DFT results

PBE0-D3(BJ) on r2SCAN+rVV10 geometries gives the reaction Si-O + HCl → Si-Cl + H-O of one molecule with one Si-O bond in amorphous SiO2 of low density (at the bond with the lowest transition state found) (remark: barely checked against measurements; the glass is a bond-switching model; probably about 0.2 eV too low, to judge by coupled cluster on molecules; the attacked bond doesn't fully break) an ETS − E(lowest state of the molecule beside the bond) of 0.99 eV.